{"compound": "pristine TiN(100)", "system": "reaction Mo(PhEt)2 → Mo(PhEt)* + PhEt* (Mo(PhEt)2 = bis(ethylbenzene)molybdenum) at a full inhibitor layer of trimethoxy(propyl)silane (bound by Si(nPr)(OMe)3 → SiC5H13O2* + CH3O*; 1.7 per nm²), 1.78 nm² supercell, gas pressure 10 Pa", "method": "transition-state theory on r2SCAN+rVV10", "remark": "not checked against measurements; from a constrained structure, not a true saddle; with estimated vibrations", "log10 of the prefactor of the reaction from the adsorbed state in s⁻¹ (250 °C)": 12.8, "log10 of the rate constant of the reaction from the adsorbed state in s⁻¹ (250 °C)": -32.3}
{"compound": "clean Ru(0001) surface", "system": "reaction Hf(NEtMe)4 → Hf(NEtMe)3* + NEtMe* (Hf(NEtMe)4 = tetrakis(ethylmethylamido)hafnium) at a full inhibitor layer of pyridine (bound by pyridine → pyridine*; 2.5 per nm²), 1.57 nm² supercell, gas pressure 10 Pa", "method": "transition-state theory on r2SCAN+rVV10", "remark": "not checked against measurements; an unconfirmed saddle; the inhibitors move aside, over an unknown barrier; with estimated vibrations", "log10 of the prefactor of the reaction from the adsorbed state in s⁻¹ (250 °C)": 9.7, "log10 of the rate constant of the reaction from the adsorbed state in s⁻¹ (250 °C)": 5.7}
{"compound": "bare W(110)", "system": "reaction [C5H4N]* + HfI4 → I* + [C5H4N]HfI3* at a full inhibitor layer of pyridine (bound by pyridine → C5H4N* + ½ H2; 4.7 per nm²), less one molecule per cell,, 1.48 nm² cell, gas at 10 Pa", "method": "transition-state theory on r2SCAN+rVV10", "remark": "not checked against measurements; from a constrained structure, not a true saddle; the top may be a constrained point on the way into the layer; with estimated vibrations", "log10 of the prefactor of the reaction from the adsorbed state in s⁻¹ (250 °C)": 13.1, "log10 of the rate constant of the reaction from the adsorbed state in s⁻¹ (250 °C)": 4.4}
{"compound": "a-TiO₂ with a surface OH coverage of 4.1 per nm²", "system": "reaction Ru(tmm)(CO)3 → Ru(tmm)(CO)2* + CO (Ru(tmm)(CO)3 = tricarbonyl(trimethylenemethane)ruthenium) at a full inhibitor layer of trimethoxy(propyl)silane (bound by Si(nPr)(OMe)3 + H* → SiC5H13O2* + CH4O; 2.0 per nm²), 1.46 nm² supercell, gas pressure 10 Pa", "method": "transition-state theory on r2SCAN+rVV10", "remark": "not checked against measurements; one patch of a glass that a learned potential made; with estimated vibrations", "log10 of the prefactor of the reaction from the adsorbed state in s⁻¹ (250 °C)": 12.7, "log10 of the rate constant of the reaction from the adsorbed state in s⁻¹ (250 °C)": -5.7}
{"compound": "clean Mo(110) surface", "system": "reaction [C4H7O]* + Ru(EtCp)2 → EtCp* + [C4H7O]Ru(EtCp)* (Ru(EtCp)2 = bis(ethylcyclopentadienyl)ruthenium) at a full inhibitor layer of butanal (bound by butanal → C4H7O* + ½ H2; 5.9 per nm²), 1.54 nm² supercell, gas pressure 10 Pa", "method": "transition-state theory on r2SCAN+rVV10", "remark": "not checked against measurements; from a constrained structure, not a true saddle; with estimated vibrations", "log10 of the prefactor of the reaction from the adsorbed state in s⁻¹ (250 °C)": 12.9, "log10 of the rate constant of the reaction from the adsorbed state in s⁻¹ (250 °C)": -67.2}
{"compound": "a-Al₂O₃ with a surface OH coverage of 7.2 per nm²", "system": "reaction [C5H7O2]* + MoCl5 → Cl* + [C5H7O2]MoCl4* at a full inhibitor layer of acetylacetone (enol) (bound by Hacac + OH* → C5H7O2* + H2O; 3.6 per nm²), less one molecule per cell,, 1.11 nm² supercell, gas pressure 10 Pa", "method": "transition-state theory on r2SCAN+rVV10", "remark": "not checked against measurements; an unconfirmed saddle; one patch of a glass that a learned potential made; the slab has a lower form; with estimated vibrations", "log10 of the prefactor of the reaction from the adsorbed state in s⁻¹ (400 °C)": 10.3, "log10 of the rate constant of the reaction from the adsorbed state in s⁻¹ (400 °C)": -1.8}
{"compound": "a-Si₃N₄ slab terminated by NH₂ (4.3 nm⁻²) and NH (4.3 nm⁻²)", "system": "reaction N-H* + HfCp2Cl2 → N-Hf(C5H5)2Cl* + HCl (HfCp2Cl2 = dichlorobis(cyclopentadienyl)hafnium) at a full inhibitor layer of acetylacetone (enol) (bound by Hacac + NH2* → C5H7O2* + NH3; 3.4 per nm²), 1.16 nm² supercell, gas pressure 10 Pa", "method": "transition-state theory on r2SCAN+rVV10", "remark": "not checked against measurements; from a constrained structure, not a true saddle; its edge-sharing tetrahedra may be unusually reactive; one patch of a glass that a learned potential made; the slab has a lower form; with estimated vibrations", "log10 of the prefactor of the reaction from the adsorbed state in s⁻¹ (250 °C)": 11.3, "log10 of the rate constant of the reaction from the adsorbed state in s⁻¹ (250 °C)": -74.6}
{"compound": "a-SiO₂ with a surface OH coverage of 4.1 per nm²", "system": "reaction [C2H3O2]* + Ru(C6H6)(chd) → [C2H3O2]Ru(C6H6)* + chd (Ru(C6H6)(chd) = (benzene)(1,3-cyclohexadiene)ruthenium) at a full inhibitor layer of acetic acid (bound by AcOH + OH* → C2H3O2* + H2O; 3.4 per nm²), 1.45 nm² supercell, gas pressure 10 Pa", "method": "transition-state theory on r2SCAN+rVV10", "remark": "not checked against measurements; from a constrained structure, not a true saddle; one patch of a glass that a learned potential made; the products lie above the transition state; the slab has a lower form; with estimated vibrations", "log10 of the prefactor of the reaction from the adsorbed state in s⁻¹ (250 °C)": 12.5, "log10 of the rate constant of the reaction from the adsorbed state in s⁻¹ (250 °C)": -16.7}